DFT results

| formula | space group | functional | result |
|---|---|---|---|
| Ca2RuPt3Si4 | P-4m2, tetragonal | r2SCAN meta-GGA | interband ε2 (3 eV) 8.6; interband ε2 (5 eV) 6.6 |
| In3P | R-3m, rhombohedral | HSE06 hybrid DFT | calculated band gap 0.00 eV |
| CeOCl | P4/nmm | r2SCAN+U shifted to the HSE06 gap | refractive index at long wavelengths 1.94; electronic permittivity 3.78; refractive index at 589 nm 1.97; birefringence at long wavelengths 0.034; birefringence at 589 nm 0.036; Abbe number 45 |
| ScIn3S6 | P2_1/m, monoclinic | r2SCAN meta-GGA | bulk over shear modulus 2.58; longitudinal sound speed 4.81 km/s; transverse sound speed 2.43 km/s; mean sound speed 2.72 km/s; Debye temperature 294 K; minimum lattice thermal conductivity 0.71 W/(m K) |
| Y2AgAl | P4/mmm, tetragonal | r2SCAN meta-GGA | nearest neighbours (Y–Ag) 3.15 Å; nearest neighbours (Y–Al) 3.15 Å |
| CoIrAsO6 | P-31c, trigonal | r2SCAN+U | net magnetic moment 0.11 μB/atom |
| Ti2Ni3 | Cmcm | r2SCAN meta-GGA | formation energy -0.41 eV/atom |
| Y3CSb | Cmcm, orthorhombic | r2SCAN meta-GGA | electrons outside the atoms per formula unit 0.09 |
| Y2Pd5Ga3 | Cmc2_1, orthorhombic | r2SCAN meta-GGA | plasma frequency 3.12 eV; rms Fermi velocity 3.96 ×10⁵ m/s; resistivity times mean free path 22.9 ×10⁻¹⁶ Ω m²; lowest plasma frequency 1.95 eV; highest plasma frequency 4.27 eV; resistivity times mean free path along best axis 12.3 ×10⁻¹⁶ Ω m² |
| rock-salt titanium(IV) carbide | - | r2SCAN meta-GGA | states at the Fermi level per eV per atom of its element (Ti 3d) 0.12; states at the Fermi level per eV per atom of its element (C 2p) 0.12 |
| Ba3Pt4Zn2In2 | P-3m1, trigonal | r2SCAN meta-GGA | width of hyperbolic range 0.00 eV; mean interband ε2 from 800 to 2500 nm 30 |
| Nb2Co2AlSb | I-42d, tetragonal | r2SCAN shifted to the HSE06 gap | refractive index at 589 nm (across c) 6.27; refractive index at 589 nm (along c) 6.25 |